DFT results

- amorphous Ga-Zn mixed oxide with a molar Ga-to-Zn ratio of 2:1, Ga atom (bonded to 4 O; 3.02 Å from the defect) at an O vacancy holding one H (charge +1; as H on metal; the missing O was bonded to 3 Ga; nearest metals Ga at 1.7 Å, Ga at 2.1 Å, Ga at 3.0 Å, Ga at 3.0 Å and Zn at 3.1 Å): DFT (r2SCAN) (remark: not checked against measurements; a learned potential made the glass; without the cell's charged background, about 0.2 eV higher per unit of positive charge; with the core hole its sign may differ) initial-state Ga 1s binding-energy shift (relative to its element's mean in the defect-free film) 0.08 eV, initial-state Ga 1s binding-energy shift (relative to the same atom without the defect) -0.01 eV
- Ga2O3 (amorphous), Ga atom (bonded to 4 O; 3.53 Å from the defect) (the lower in shift of 2 such) at an O vacancy (charge +2; the missing O was bonded to 4 Ga; nearest metals Ga at 2.1 Å, Ga at 2.1 Å, Ga at 2.3 Å, Ga at 2.4 Å and Ga at 3.1 Å): DFT (r2SCAN) (remark: not checked against measurements; a learned potential made the glass; without the cell's charged background, about 0.2 eV higher per unit of positive charge; with the core hole its sign may differ) initial-state Ga 1s binding-energy shift (relative to its element's mean in the defect-free film) 0.56 eV, initial-state Ga 1s binding-energy shift (relative to the same atom without the defect) 0.41 eV
- amorphous Ga-Zn mixed oxide with a molar Ga-to-Zn ratio of 5:1, Ga atom (bonded to 4 O; 3.88 Å from the defect) at an O vacancy (charge 0; the missing O was bonded to 3 Ga; nearest metals Ga at 1.6 Å, Ga at 1.6 Å, Ga at 2.9 Å, Zn at 3.7 Å and Ga at 3.7 Å): DFT (r2SCAN) (remark: not checked against measurements; a learned potential made the glass; with the core hole its sign may differ) initial-state Ga 1s binding-energy shift (relative to its element's mean in the defect-free film) -0.38 eV, initial-state Ga 1s binding-energy shift (relative to the same atom without the defect) -0.37 eV
- amorphous In-Ga mixed oxide with a molar In-to-Ga ratio of 1:5, Ga atom (bonded to 5 O; 2.47 Å from the defect) at interstitial H (charge -1; as a hydroxyl; nearest metals Ga at 2.5 Å, In at 2.7 Å, Ga at 2.7 Å, Ga at 2.9 Å and Ga at 2.9 Å): DFT (r2SCAN) (remark: not checked against measurements; a learned potential made the glass; metals trap two of the electrons, and in HSE06 such forms are almost never as stable as charge +1; without the cell's charged background, about 0.2 eV higher per unit of positive charge; with the core hole its sign may differ) initial-state Ga 1s binding-energy shift (relative to its element's mean in the defect-free film) -0.22 eV, initial-state Ga 1s binding-energy shift (relative to the same atom without the defect) 0.05 eV
- amorphous In-Ga mixed oxide with a molar In-to-Ga ratio of 1:2, Ga atom (bonded to 5 O; 3.43 Å from the defect) at an O vacancy holding two H (charge 0; as two H on metals; the missing O was bonded to 1 In and 2 Ga; nearest metals Ga at 2.0 Å, Ga at 2.2 Å, In at 2.3 Å, Ga at 2.8 Å and Ga at 3.5 Å): DFT (r2SCAN) (remark: not checked against measurements; a learned potential made the glass; with the core hole its sign may differ) initial-state Ga 1s binding-energy shift (relative to its element's mean in the defect-free film) -0.27 eV, initial-state Ga 1s binding-energy shift (relative to the same atom without the defect) -0.06 eV